thermal atomic layer deposition of Ru on Ru(0001) from Ru(CH2CHCHCH2)(CO)3 and N2H4, with Ru(CH2CHCHCH2)(CO)3 dosed first, doses: 10 Pa for 2 s then 100 Pa for 10 s, with 5 s purges | a mean-field microkinetic model on RPBE//rev-vdW-DF2 (worse than guessing on published processes) (remark: this model missed its lab check; the precursor already loosens a ligand as it lands; the model has no sink for the precursor's carbon, so any that stays limits growth; self-limited growth) | net GPC (Ru, 400 °C): 4.7 atoms/nm²
thermal ALD of RuSi on Ru/Si-terminated CsCl-type RuSi(110) from Ru(chd)(CO)3, then SiHCl3, then H2, doses: 10 Pa for 2 s then 100 Pa for 10 s then 100 Pa for 10 s, with 5 s purges, chd: 1,3-cyclohexadiene | a mean-field microkinetic model on rev-vdW-DF2 (worse than guessing on published processes) (remark: this model missed its lab check; growth from the precursor alone may be false; the model has no sink for the precursor's carbon, so any that stays limits growth; some by-products' volatility is assumed; no growth of RuSi, with solid SiO2 favoured; that may be false, as this functional puts deposition too far uphill) | net GPC (Ru, 100 °C): 0.00 atoms/nm² | net GPC (Si, 100 °C): 0.00 atoms/nm²